Computed values

## GaAlP2 (space group R3m, no. 160), neutral Al_P (next to 1 Al and 3 Ga), 28-site supercell, all Δμ = 0 relative to the elemental phases
PBE results
formation energy: 3.5 eV

## ZrTi2N3 (space group P-3m1, no. 164), neutral Vac_Zr, 24-site supercell, all Δμ = 0 relative to the elemental phases
SevenNet-0 (machine-learned potential) results
formation energy: 2.9 eV

## Hf3ZrO8 (space group I-42m), neutral O vacancy (4-fold site), 24-atom cell, from the pure elements
r2SCAN results
remark: doubtful: it includes the strain energy of another functional's geometry
formation energy: 6.6 eV

## MgInAlO4 (space group R3m, no. 160), neutral In_Al, 28-site supercell, all Δμ = 0 relative to the elemental phases
SevenNet-l3i5 (machine-learned potential) results
formation energy: 4.2 eV

## Zn2SSe (space group R3m), neutral S-on-Se antisite, 28-atom cell, from the pure elements
PET-MAD-S 1.6+D3(BJ) (machine-learned potential) results
formation energy: -0.4 eV

## Sr3P4 (space group P1, no. 1), neutral Vac_P (7-fold site), phosphorus-rich, 28 atoms/cell
r2SCAN results
formation energy: 2.1 eV

## LiSbTe2 (space group R-3m, no. 166), neutral Vac_Li, biaxially strained by -1% in the (0001) plane (ordered-cell indices), supercell of 28 atoms, chemical potentials of the pure elements
PBE results
formation energy: 1.6 eV

## TaP2 (space group I4/mmm), neutral B interstitial, 27-atom cell, P-rich
WC results
remark: doubtful: it includes the strain energy of another functional's geometry
formation energy: 2.7 eV

## TiTaCN (space group R3m, no. 160), neutral N_C, 28-site supercell, all Δμ = 0 relative to the elemental phases
RPBE results
remark: doubtful: it includes the strain energy of another functional's geometry
formation energy: -0.7 eV

## ZrVAl6 (space group P4/mmm), neutral Al-on-V antisite, 32-atom cell, from the pure elements
MACE-MPA-0 (machine-learned potential) results
formation energy: 0.8 eV

## ZrO2 (space group Pca2_1, no. 29), neutral Vac_Zr, oxygen-rich, 24 atoms/cell
r2SCAN results
remark: doubtful: it includes the strain energy of another functional's geometry
formation energy: 5.9 eV

## ZrSiTe (space group P4/nmm, no. 129), neutral Vac_Si, 24-site supercell, all Δμ = 0 relative to the elemental phases
PBEsol results
formation energy: 2.6 eV

## zircon-type LuPO4, neutral Vac_O, 36-site supercell, all Δμ = 0 relative to the elemental phases
SevenNet-l3i5 (machine-learned potential) results
formation energy: 5.0 eV

## Ti2TaVSi4 (space group Pmm2, no. 25), neutral Va_Ta, 32-site supercell, all Δμ = 0 relative to the elemental phases
PBE results
formation energy: 1.6 eV

## Mg14SiBi (space group Amm2, no. 38), neutral Vac_Mg (site 6 of 7), 32-site supercell, all Δμ = 0 relative to the elemental phases
PBE results
remark: doubtful
formation energy: 0.2 eV

## B2PSb (space group P3m1, no. 156), neutral P_i, 36-site supercell, all Δμ = 0 relative to the elemental phases
MACE-MPA-0+D3(BJ) (machine-learned potential) results
formation energy: 2.6 eV